- orthorhombic rhodium silicide: rev-vdW-DF2 ω_max (no LO–TO splitting) 421 cm^-1, zero-point energy 0.045 eV per atom, lattice vibrational entropy at T = 298 K per mol of formula units 50.7 J/(mol K)
- orthorhombic molybdenum hexafluoride: rev-vdW-DF2 (remark: has imaginary modes) ω_max (no LO–TO splitting) 746 cm^-1, zero-point energy 0.057 eV per atom, lattice vibrational entropy at T = 298 K per mol of formula units 205.2 J/(mol K)
- intermetallic NbZn₁₆ (Cmcm, #63): rev-vdW-DF2 ω_max (no LO–TO splitting) 236 cm^-1, zero-point energy 0.024 eV per atom, lattice vibrational entropy at T = 298 K per mol of formula units 688.1 J/(mol K)
- Nb3P (P42/n): rev-vdW-DF2 ω_max (no LO–TO splitting) 386 cm^-1, zero-point energy 0.039 eV per atom, lattice vibrational entropy at T = 298 K per mol of formula units 112.6 J/(mol K)